Computed values

Within DFT (LDA), Zr$_2$N$_2$O (101) (I4/mmm, tetragonal) (thickness t = 11.3 Å) (remark: doubtful: it includes the strain energy of another functional's geometry) is found to have a surface energy σ of 1.2 J m⁻².
Within BEEF-vdW, ordered In$_{0.5}$Ga$_{0.5}$BAs$_2$ (010) (P1, triclinic) (thickness t = 3.7 Å) (remark: doubtful: it includes the strain energy of another functional's geometry) is found to have a surface energy σ of 0.4 J m⁻².
Ti$_2$Rh$_4$Ni$_2$B (101) (I4/mmm, tetragonal) (thickness t = 8.8 Å) was studied in PET-OMat-S (machine-learned potential), where its surface energy σ equals 2.0 J m⁻².
The (100) surface of CaPd2GeSi (I4mm) (8.4 Å film) was studied in DFT-r2SCAN, where its surface energy σ equals 1.2 J m⁻².
Co$_2$Ni$_3$ (001) (I4/mmm, tetragonal) (thickness t = 17.5 Å) was studied in DFT-r2SCAN, where its surface energy σ equals 2.5 J m⁻².
The (100) surface of Ir4Rh4Ni (I4/mmm) (8.0 Å film) was studied in PET-OMat-S (machine-learned potential), where its surface energy σ equals 2.7 J m⁻².
Within HISS, YCu$_3$Ga$_2$ (10$\bar{1}$0) (P6$_3$/mmc, hexagonal) (thickness t = 7.1 Å) (remark: doubtful: it includes the strain energy of another functional's geometry) is found to have a surface energy σ of 1.5 J m⁻².
Within DFT-HSE06, Na$_2$LiCoH$_6$ (110) (Fm$\bar{3}$m, cubic) (thickness t = 9.9 Å) is found to have a surface energy σ of 0.6 J m⁻².